* Pd3In (Pm-3m), Lu substituting for In, 1 in 8: HSE substitution energy -1.94 eV
* Zr6C5 (#12), substitutional B impurity at the C site (BC) (site 1 of 3), on 1 of 15 sublattice sites: r²SCAN+SOC (remark: doubtful: it includes the strain energy of another functional's geometry) substitution energy 1.31 eV
* Nb4WC2N3 (#187), substitutional Hf impurity at the W site (HfW), on 1 of 4 sublattice sites: r²SCAN (remark: doubtful) substitution energy -2.73 eV
* Cd5ZnS5Te (#156), substitutional In impurity at the Cd site (InCd) (site 1 of 5), on 1 of 20 sublattice sites: GGA-PBEsol substitution energy 0.88 eV
* La6AuGa (#12), substitutional Ge impurity at the Ga site (GeGa), on 1 of 4 sublattice sites: PET-MAD-S 1.6 (machine-learned potential) (remark: doubtful: it relaxed to a cell whose proportions differ from the given one's by over 8%) substitution energy -0.48 eV
* Cs2CdS2 (#72), substitutional Cu impurity at the Cd site (CuCd), on 1 of 6 sublattice sites: MACE-MPA-0+D3(BJ) (machine-learned potential) substitution energy 1.50 eV
* In2Ga6Se7S, substitutional I impurity at the Se site (ISe) (site 1 of 7) in a sheet, on 1 of 14 sublattice sites: MACE-MPA-0 (machine-learned potential) substitution energy 0.61 eV
* β-AgGaO2, substitutional Cd impurity at the Ga site (CdGa), on 1 of 8 sublattice sites: BEEF-vdW (remark: doubtful: it includes the strain energy of another functional's geometry) substitution energy 3.61 eV
* LiHg2AlSe4 (#82), substitutional Ag impurity at the Hg site (AgHg) (site 1 of 2), on 1 of 10 sublattice sites: r²SCAN substitution energy 1.05 eV
* Sr2CrNbO6 (#12), substitutional N impurity at the O site (NO) (5-fold site), on 1 of 18 sublattice sites: r²SCAN (remark: not the ground state; doubtful) substitution energy 4.49 eV
* Mg2Ga5 (#139), substitutional Cu impurity at the Mg site (CuMg), on 1 of 12 sublattice sites: PET-OMat-S (machine-learned potential) substitution energy 0.71 eV
* Zr3TaSi2 (#42), substitutional W impurity at the Ta site (WTa), on 1 of 6 sublattice sites: HSE substitution energy 0.97 eV